1. tetragonal YLuTa2O8 [I-4, no. 82]: PBE0 calculated band gap 6.81 eV